Computed values

gaseous Rh(C2H4), name: (ethylene)rhodium / G0W0@ωB97X-D3(BJ)//ωB97X-D3(BJ) (remark: not checked against measurements) / ionisation energy of occupied level 7, counted from the highest, degenerate levels grouped 8.3 eV / ionisation energy of occupied level 8, counted from the highest, degenerate levels grouped 8.7 eV / ionisation energy of occupied level 9, counted from the highest, degenerate levels grouped 10.4 eV / ionisation energy of occupied level 10, counted from the highest, degenerate levels grouped 10.6 eV / ionisation energy of occupied level 11, counted from the highest, degenerate levels grouped 12.5 eV / ionisation energy of occupied level 12, counted from the highest, degenerate levels grouped 14.3 eV
gaseous BPhCl2, name: dichloro(phenyl)borane / G0W0@ωB97X-D3(BJ)//ωB97X-D3(BJ) / ionisation energy of occupied level 7, counted from the highest, degenerate levels grouped 13.4 eV / ionisation energy of occupied level 8, counted from the highest, degenerate levels grouped 14.2 eV / ionisation energy of occupied level 9, counted from the highest, degenerate levels grouped 14.8 eV / ionisation energy of occupied level 10, counted from the highest, degenerate levels grouped 15.7 eV / ionisation energy of occupied level 11, counted from the highest, degenerate levels grouped 16.8 eV / ionisation energy of occupied level 12, counted from the highest, degenerate levels grouped 17.9 eV